DFT results

TlC4O2F2 [P-1] by HSE => theoretical Eg^dir 4.140 eV
MgIr2Ga2 intermetallic [P4/mbm], under 3 GPa pressure by GGA-PBEsol => V/N 14.8 A^3/atom
strontium lutetium indium telluride (Sr2LuInTe4) [Imma], C2/m ordering, 62% unlike pairs by r²SCAN => formation energy -1.48 eV atom⁻¹
lanthanum platinum indium oxide (LaPtInO6) [P312] by MACE-MPA-0 (machine-learned potential) => formation energy -1.66 eV atom⁻¹
Li2HgGeS2Se2 [Fmm2], +2% biaxial strain in the (001) plane by LDA => electron effective mass 0.16 m_0
zirconium tin platinum sulfide (ZrSnPtS6) [P3m1] by HSE06+D3 => theoretical Eg^dir 2.073 eV
CH4As2O [P-42_1m], under 3 GPa pressure by HSE06+D3(BJ) => theoretical Eg^dir 1.655 eV, reciprocal of the direction-averaged inverse hole effective mass 1.167 m_0
Ti2Cr2C3 [R3m] by MACE-MPA-0 (machine-learned potential) => bulk modulus K 204 GPa